DFT results

We ran DFT (PBEsol) on a neutral O vacancy in quadruple perovskite CCTO (O-rich) and found that its ΔE_f is 2.8 eV.

When a neutral O vacancy in CoZnSi2O6 (space group C2/c) (O-rich) is calculated with r2SCAN+U, the ΔE_f is 5.5 eV.

We ran DFT (r2SCAN) on a neutral Ga vacancy in spinel zinc gallate (Ga-rich) and found that its ΔE_f is 9.9 eV.

When a neutral Cu vacancy in tetragonal copper cadmium germanium selenide (Cu-rich) is calculated with DFT (r2SCAN), the ΔE_f is 0.2 eV.